methylated amorphous SiO2 (a model of SiOCH), with 2.8 Si-CH3 and 1.4 OH per nm², reaction [C6H14Si]H* + RuO4 → [C6H14Si]ORuO2(OH)* at a full inhibitor layer of butyl(dimethylamino)dimethylsilane (bound by SiMe2(nBu)(NMe2) + H* → SiC6H15* + C2H7N; 0.7 per nm²), 1.45 nm² cell, gas at 10 Pa; transition-state theory on optB88-vdW//r²SCAN+rVV10 (remark: not checked against measurements; one patch of a glass that a learned potential made; the slab may have a lower form; with estimated vibrations); lg(r_net / s⁻¹) per site, competing pathways excluded, T = 150 °C: -4.6; lg(r_net / s⁻¹) per site, competing pathways excluded, T = 250 °C: -3.7; lg(r_net / s⁻¹) per site, competing pathways excluded, T = 350 °C: -4.7
amorphous HfO2 with 6.7 OH per nm², reaction O-H* + hexyne → O-(hexyne·H)* (hexyne = 3-hexyne), 1.19 nm² cell, gas at 10 Pa; transition-state theory on ωB97M-V//r²SCAN+rVV10 (remark: r2SCAN+rVV10 missed its lab check on sticking probabilities; a lower path may exist; one patch of a glass that a learned potential made); lg(r_net / s⁻¹) per site, competing pathways excluded, T = 150 °C: -13.7; lg(r_net / s⁻¹) per site, competing pathways excluded, T = 250 °C: -11.4; lg(r_net / s⁻¹) per site, competing pathways excluded, T = 350 °C: -9.9; lg(r_net / s⁻¹) per site, competing pathways excluded, T = 450 °C: -8.8
native oxide of tungsten, modeled as amorphous WO₃ with 4.1 OH per nm², reaction O-H* + Hf(NMe2)4 → O-Hf(NMe2)3* + HNMe2 (Hf(NMe2)4 = tetrakis(dimethylamido)hafnium) at a full inhibitor layer of trimethoxy(propyl)silane (bound by Si(nPr)(OMe)3 + H* → SiC5H13O2* + CH4O; 2.0 per nm²), less one molecule per cell,, at a gas pressure of 10 Pa, in a 1.46 nm² simulation cell; transition-state theory on HSE06-D3(BJ)//r²SCAN+rVV10 (remark: not checked against measurements; from a constrained structure, not a true saddle; one patch of a glass that a learned potential made; with estimated vibrations); lg(r_net / s⁻¹) per site, competing pathways excluded, T = 150 °C: 4.0; lg(r_net / s⁻¹) per site, competing pathways excluded, T = 250 °C: 2.6; lg(r_net / s⁻¹) per site, competing pathways excluded, T = 350 °C: 1.4
clean (0001) surface of ruthenium, reaction HfI4 → HfI3* + I* at a full inhibitor layer of trimethoxy(propyl)silane (bound by Si(nPr)(OMe)3 → SiC6H15O3* + ½ H2; 1.9 per nm²), at a gas pressure of 10 Pa, in a 1.57 nm² simulation cell; transition-state theory on optB88-vdW//r²SCAN+rVV10 (remark: not checked against measurements; from a constrained structure, not a true saddle; other bonds change too; the inhibitors move aside, over an unknown barrier; the top may be a constrained point on the way into the layer; with estimated vibrations); lg(r_net / s⁻¹) per site, competing pathways excluded, T = 150 °C: 4.0; lg(r_net / s⁻¹) per site, competing pathways excluded, T = 250 °C: 3.8; lg(r_net / s⁻¹) per site, competing pathways excluded, T = 350 °C: 3.3
clean (110) surface of tungsten, reaction [C4H3N]H* + MoCl5 → [C4H3N]MoCl4* + HCl at a full inhibitor layer of pyrrole (bound by pyrrole → C4H4N* + ½ H2; 4.7 per nm²), at a gas pressure of 10 Pa, in a 1.48 nm² simulation cell; transition-state theory on rev-vdW-DF2//r²SCAN+rVV10 (remark: not checked against measurements; each molecule is taken to wait as the bound ion; from a constrained structure, not a true saddle; the adsorbed precursor is ionized, so this holds only at about one per cell; the separated products may be too high; with estimated vibrations); lg(r_net / s⁻¹) per site, competing pathways excluded, T = 250 °C: -1.5; lg(r_net / s⁻¹) per site, competing pathways excluded, T = 400 °C: 1.2; lg(r_net / s⁻¹) per site, competing pathways excluded, T = 550 °C: 1.2
bare TiN(100) surface, reaction RuO4 → RuO3* + O* at a full inhibitor layer of trimethoxy(phenyl)silane (bound by SiPh(OMe)3 → SiC8H11O2* + CH3O*; 1.1 per nm²), less one molecule per cell,, at a gas pressure of 10 Pa, in a 1.78 nm² simulation cell; transition-state theory on r²SCAN+rVV10 (remark: not checked against measurements; an unconfirmed saddle; other bonds change too; with estimated vibrations); lg(r_net / s⁻¹) per site, competing pathways excluded, T = 150 °C: 4.3; lg(r_net / s⁻¹) per site, competing pathways excluded, T = 250 °C: 4.3; lg(r_net / s⁻¹) per site, competing pathways excluded, T = 350 °C: 4.2
Si(100)-(2×1), with one H on each dimer atom, reaction Si-H* + BuPO3H2 → Si-O2P(OH)Bu* + H2 (BuPO3H2 = butylphosphonic acid), 1.18 nm² cell, gas at 10 Pa; transition-state theory on ωB97M-V//r²SCAN+rVV10 (remark: r2SCAN+rVV10 missed its lab check on sticking probabilities); lg(r_net / s⁻¹) per site, competing pathways excluded, T = 150 °C: -6.2; lg(r_net / s⁻¹) per site, competing pathways excluded, T = 250 °C: -5.6; lg(r_net / s⁻¹) per site, competing pathways excluded, T = 350 °C: -5.1; lg(r_net / s⁻¹) per site, competing pathways excluded, T = 450 °C: -4.8
amorphous TiO₂ with 4.1 OH/nm², reaction O-H* + Ru(tmm)(CO)3 → O-Ru(CO)3(tmm·H)* (Ru(tmm)(CO)3 = tricarbonyl(trimethylenemethane)ruthenium) at a full inhibitor layer of 3-hexyne (bound by hexyne + H* → C6H11*; 2.7 per nm²), less one molecule per cell,, at a gas pressure of 10 Pa, in a 1.46 nm² simulation cell; transition-state theory on HSE06-D3(BJ)//r²SCAN+rVV10 (remark: not checked against measurements; one patch of a glass that a learned potential made; the product can fall back, so it assumes a further step that takes 1 s; with estimated vibrations); lg(r_net / s⁻¹) per site, competing pathways excluded, T = 150 °C: -8.6; lg(r_net / s⁻¹) per site, competing pathways excluded, T = 250 °C: -8.9; lg(r_net / s⁻¹) per site, competing pathways excluded, T = 350 °C: -9.7
a-Si₃N₄ with an areal density of 4.3 per nm² for NH₂ and 4.3 per nm² for NH, reaction RuO4 → RuO4* (in which the surface's Si-N bond parts) at a full inhibitor layer of benzotriazole (bound by benzotriazole + NH2* → C6H4N3* + NH3; 3.4 per nm²), less one molecule per cell,, at a gas pressure of 10 Pa, in a 1.16 nm² simulation cell; transition-state theory on r²SCAN+rVV10 (remark: not checked against measurements; from a constrained structure, not a true saddle; its edge-sharing tetrahedra may be unusually reactive; one patch of a glass that a learned potential made; the final products' energy is unknown; the slab has a lower form; with estimated vibrations); lg(r_net / s⁻¹) per site, competing pathways excluded, T = 150 °C: -46.1; lg(r_net / s⁻¹) per site, competing pathways excluded, T = 250 °C: -37.1; lg(r_net / s⁻¹) per site, competing pathways excluded, T = 350 °C: -31.0
hydroxylated monoclinic ZrO2(-111), with 4.5 bridging OH per nm², reaction Ru(dmbd)(CO)3 → Ru(dmbd)(CO)2* + CO (Ru(dmbd)(CO)3 = tricarbonyl(2,3-dimethylbutadiene)ruthenium), 1.33 nm² cell, gas at 10 Pa; transition-state theory on HSE06-D3(BJ)//r²SCAN+rVV10 (remark: r2SCAN+rVV10 missed its lab check on sticking probabilities); lg(r_net / s⁻¹) per site, competing pathways excluded, T = 150 °C: -8.3; lg(r_net / s⁻¹) per site, competing pathways excluded, T = 250 °C: -7.1; lg(r_net / s⁻¹) per site, competing pathways excluded, T = 350 °C: -6.3; lg(r_net / s⁻¹) per site, competing pathways excluded, T = 450 °C: -5.6
clean (111) surface of copper, reaction HfCl4 → HfCl3* + Cl* at a full inhibitor layer of acetylacetone (enol) (bound by Hacac → C5H7O2* + ½ H2; 2.7 per nm²), less one molecule per cell,, at a gas pressure of 10 Pa, in a 1.48 nm² simulation cell; transition-state theory on rev-vdW-DF2//r²SCAN+rVV10 (remark: not checked against measurements; its electronic state is in doubt; the product can fall back, so it assumes a further step that takes 1 s; with estimated vibrations); lg(r_net / s⁻¹) per site, competing pathways excluded, T = 150 °C: -11.2; lg(r_net / s⁻¹) per site, competing pathways excluded, T = 250 °C: -8.9; lg(r_net / s⁻¹) per site, competing pathways excluded, T = 350 °C: -7.4
amorphous Al₂O₃ with 7.2 OH/nm², reaction PH3 → PH2* + H*, at a gas pressure of 10 Pa, in a 1.11 nm² simulation cell; transition-state theory on optB88-vdW//r²SCAN+rVV10 (remark: r2SCAN+rVV10 missed its lab check on sticking probabilities; includes a surface proton's move; one patch of a glass that a learned potential made; the product can fall back, so it assumes a further step that takes 1 s; the slab has a lower form; with estimated vibrations); lg(r_net / s⁻¹) per site, competing pathways excluded, T = 150 °C: -26.8; lg(r_net / s⁻¹) per site, competing pathways excluded, T = 250 °C: -23.8; lg(r_net / s⁻¹) per site, competing pathways excluded, T = 350 °C: -21.7; lg(r_net / s⁻¹) per site, competing pathways excluded, T = 450 °C: -20.1
amorphous InGaZnO4 with 6.9 OH per nm², reaction O-H* + MoO2Cl2 → O-MoOCl2(OH)*, 1.16 nm² cell, gas at 10 Pa; transition-state theory on optB88-vdW//r²SCAN+rVV10 (remark: r2SCAN+rVV10 missed its lab check on sticking probabilities; a lower path may exist; one patch of a glass that a learned potential made; the adsorbed molecule has a nearly broken bond; the product can fall back, so it assumes a further step that takes 1 s; the slab has a lower form; with estimated vibrations); lg(r_net / s⁻¹) per site, competing pathways excluded, T = 150 °C: -2.0; lg(r_net / s⁻¹) per site, competing pathways excluded, T = 250 °C: -1.2; lg(r_net / s⁻¹) per site, competing pathways excluded, T = 350 °C: -1.7; lg(r_net / s⁻¹) per site, competing pathways excluded, T = 450 °C: -3.3
bare Mo(110), reaction HBpin → C6H12BO2* + H* (by C-H scission; HBpin = pinacolborane), 1.12 nm² cell, gas at 10 Pa; transition-state theory on rev-vdW-DF2//r²SCAN+rVV10 (remark: this method missed its lab check on sticking probabilities; with estimated vibrations); lg(r_net / s⁻¹) per site, competing pathways excluded, T = 150 °C: 4.4; lg(r_net / s⁻¹) per site, competing pathways excluded, T = 250 °C: 4.3; lg(r_net / s⁻¹) per site, competing pathways excluded, T = 350 °C: 4.3; lg(r_net / s⁻¹) per site, competing pathways excluded, T = 450 °C: 4.2
amorphous MoO₃, OH coverage 4.1 nm⁻² (native MoOx model), reaction Mo(NtBu)2(NMe2)2 → Mo(NtBu)2(NMe2)* + NMe2* (Mo(NtBu)2(NMe2)2 = bis(tert-butylimido)bis(dimethylamido)molybdenum), at a gas pressure of 10 Pa, in a 1.46 nm² simulation cell; transition-state theory on HSE06-D3(BJ)//r²SCAN+rVV10 (remark: r2SCAN+rVV10 missed its lab check on sticking probabilities; an electron probably moves on adsorption; from a constrained structure, not a true saddle; one patch of a glass that a learned potential made; the adsorbed molecule is an ion; the product can fall back, so it assumes a further step that takes 1 s; with estimated vibrations); lg(r_net / s⁻¹) per site, competing pathways excluded, T = 150 °C: -4.1; lg(r_net / s⁻¹) per site, competing pathways excluded, T = 250 °C: -3.1; lg(r_net / s⁻¹) per site, competing pathways excluded, T = 350 °C: -5.4; lg(r_net / s⁻¹) per site, competing pathways excluded, T = 450 °C: -7.4
wurtzite CoO(0001) with 5.7 bridging OH per nm² (a model of cobalt's native oxide), reaction Ru(EtCp)2 → C14H17Ru* + H* (by C-H scission, and then H2O leaves to the gas; Ru(EtCp)2 = bis(ethylcyclopentadienyl)ruthenium) at a full inhibitor layer of acetylacetone (enol) (bound by Hacac + OH* → C5H7O2* + H2O; 2.8 per nm²), 1.40 nm² cell, gas at 10 Pa; transition-state theory on r²SCAN+rVV10 (remark: not checked against measurements; from a constrained structure, not a true saddle; other bonds change too; the highest top is that of the by-product's leaving; the true top may be higher; with estimated vibrations); lg(r_net / s⁻¹) per site, competing pathways excluded, T = 150 °C: -31.3; lg(r_net / s⁻¹) per site, competing pathways excluded, T = 250 °C: -25.6; lg(r_net / s⁻¹) per site, competing pathways excluded, T = 350 °C: -21.6
OH-terminated disordered RuO₂ layer on Ru(0001) at 3.8 OH/nm², modelling native ruthenium oxide, reaction O-H* + Hf(NMe2)4 → O-Hf(NMe2)3* + HNMe2 (Hf(NMe2)4 = tetrakis(dimethylamido)hafnium) at a full inhibitor layer of (dimethylamino)trimethylsilane (bound by SiMe3(NMe2) + H* → SiC3H9* + C2H7N; 2.5 per nm²), at a gas pressure of 10 Pa, in a 1.57 nm² simulation cell; transition-state theory on r²SCAN+rVV10 (remark: not checked against measurements; a surface atom is drawn up, over an unknown barrier; from a constrained structure, not a true saddle; its electronic state is in doubt; one patch of a glass that a learned potential made; the separated products may be too high; the top may be a constrained point on the way into the layer; with estimated vibrations); lg(r_net / s⁻¹) per site, competing pathways excluded, T = 150 °C: -12.8; lg(r_net / s⁻¹) per site, competing pathways excluded, T = 250 °C: -11.4; lg(r_net / s⁻¹) per site, competing pathways excluded, T = 350 °C: -10.4